Computed values

| compound | symmetry | system | expt. | method | remark | result |
|---|---|---|---|---|---|---|
| GaN | - | boron dopant on a gallium site, growth conditions giving the lowest defect formation energy | - | r2SCAN with HSE06 band edges | - | formation energy with Fermi level at valence band top (charge 0) 1.91 eV |
| La6SiP2Se3 | C2/m | (100) surface, ending in La2PSe over La2SiSe | - | r2SCAN+rVV10 | - | outer atoms move out from slab middle (La) -0.11 Å; outer atoms move out from slab middle (Se) 0.09 Å; outer atoms move out from slab middle (P) -0.03 Å |
| Sr₂AlGeP(100) slab | P2₁/m, monoclinic | outermost layer SrP, subsurface Sr, from the bulk band edges | - | HSE06 | - | electron affinity 2.53 eV |
| Ru2Ge3 | Pbcn | As on Ge's site, site 8d at 0.07 0.22 0.96 | - | r2SCAN with HSE06 band edges | - | transition level above valence band (+1/0) 0.86 eV; transition level below conduction band (+1/0) 0.01 eV |
| In2Te3 | Cc | (110) surface, ending in In over Te and, on the other side, ending in Te over Te, In and In | - | r2SCAN+rVV10 | - | mean surface energy 0.48 J/m²; mean tensile surface stress averaged over directions 0.0 N/m |
| Pb2O(CO3) | P212121 | neutral Pb vacancy, site 4a at 0.05 0.24 0.65, Pb-rich | - | r2SCAN | - | change of net moment 0.0 μB |
| Ag₂Co₃(P₂O₇)₂(001) slab | P1̄, triclinic | outermost layer O, subsurface Ag | - | r2SCAN+U | - | surface energy 0.55 J/m² |
| zinc-blende CdSe | - | lithium dopant on a cadmium site | CdSe (P63mc): defect level above the valence band = 0.109 eV (for Li, acceptor) | r2SCAN+rVV10 with HSE06 band edges | - | transition level above valence band (0/-1) 0.10 eV; transition level below conduction band (0/-1) 1.43 eV |
| Ba4Ti3O10 | Fmm2 | Fe on Ti's site, site 8c at 0 0.14 0.49 | - | r2SCAN with HSE06 band edges | further charges may be stable | unpaired electrons (charge +1) 3; unpaired electrons (charge 0) 4; unpaired electrons (charge -1) 5; unpaired electrons (charge -2) 4 |
| K₄Mo₂O₆S₂·3H₂O(101̄) slab | C2/c, monoclinic | outermost layer K, subsurface S, from the bulk band edges | - | HSE06 | - | ionization potential 6.24 eV |
| HgGa4As4Se | R3m | As vacancy, site 3a at 0 0 0.05 | - | r2SCAN+rVV10 with HSE06 band edges | further charges may be stable | transition level above valence band (+1/0) 0.31 eV; transition level below conduction band (+1/0) 0.68 eV; transition level above valence band (0/-1) 0.57 eV; transition level below conduction band (0/-1) 0.41 eV |
| ScIr₃Si₇(112̄3) slab | R3̄c, rhombohedral | outermost layer Si, subsurface 2 Si | - | r2SCAN | - | work function 4.90 eV |